{"compound": "SrCaTe4", "space_group": "P4/nbm", "method": "r2SCAN+rVV10", "isochoric specific heat at 298 K [J/(g K)]": 0.229}
{"compound": "Suzuki phase CdNa6Cl8", "method": "DFT-r2SCAN", "isochoric specific heat at 298 K [J/(g K)]": 0.670}
{"compound": "CuBSeS", "space_group": "I212121, no. 24", "method": "DFT-r2SCAN", "isochoric specific heat at 298 K [J/(g K)]": 0.441}
{"compound": "RuSeS", "space_group": "P213, no. 198", "method": "DFT-r2SCAN", "isochoric specific heat at 298 K [J/(g K)]": 0.309}
{"compound": "YBiO3", "space_group": "R-3", "method": "DFT-r2SCAN", "isochoric specific heat at 298 K [J/(g K)]": 0.305}
{"compound": "Ca2AsI", "space_group": "R-3m, no. 166", "method": "r2SCAN+rVV10", "isochoric specific heat at 298 K [J/(g K)]": 0.339}
{"compound": "AuYCaTe3", "space_group": "P21/m, no. 11", "method": "r2SCAN+rVV10", "isochoric specific heat at 298 K [J/(g K)]": 0.206}
{"compound": "Rb2LiLaB2O6", "space_group": "P21/c, no. 14", "method": "DFT-r2SCAN", "isochoric specific heat at 298 K [J/(g K)]": 0.485}